Simulation summary

SiH2(NEt2)2 adsorbed on amorphous Al2O3 with 7.2 OH per nm², adsorbed without dissociation, 0.45/nm² by r2SCAN+rVV10 (remark: not checked against measurements; one small patch, and a learned potential made the glass; the surface is metastable, as it has a lower form) => binding energy to the surface (negative if bound) -1.31 eV
interstitial H at the interface between SiO2 and Si0.75Ge0.25(001) strained to the Si lattice, 1.9 Å inside a-SiO2 from interface 2, coordinated by 1 O (q = +1) or 1 Si (q = -1) by HSE06 (remark: one site in one model; the H stays a proton, with its electrons on the stack's own atoms) => total spin magnetic moment (q = 0) 1 Bohr magnetons, length of the shortest bond formed by the H atom, with O, charge state 0 0.961 Å, intrinsic atomic orbital (IAO) partial charge of H in charge state 0 0.41 e, peak single-atom spin from Hirshfeld population analysis, on Si, in the 0 charge state 0.47 Bohr magnetons
reaction SiFCl3(g) → SiCl3(g) + F(g) by r2SCAN-D4//ωB97X-D3(BJ) (remark: not checked against measurements) => BDE at 0 K 6.43 eV
bulk crystalline HfF4 (C2/c), etch reaction HfF4(s) + 3 CH3SH(g) → HfF(SCH3)3(g) + 3 HF(g) by rev-vdW-DF2//r2SCAN+rVV10 (remark: only r2SCAN+rVV10 has a lab check's verdict) => overall ΔE per removed atom 4.68 eV